When Mg1 Se2 Si1 Te2 Tl2 in C2 is calculated with DFT-r2SCAN, the mean interatomic distance between tellurium and its 2 nearest neighbouring atoms is 2.686 Å and the mean interatomic distance between selenium and its 2 nearest neighbouring atoms is 2.445 Å. We ran DFT-HSE06 on Cs4Pd2TeSe3 in Pm and found that its mean interatomic distance between tellurium and its 2 nearest neighbouring atoms is 2.610 Å and its mean interatomic distance between selenium and its 2 nearest neighbouring atoms is 2.521 Å.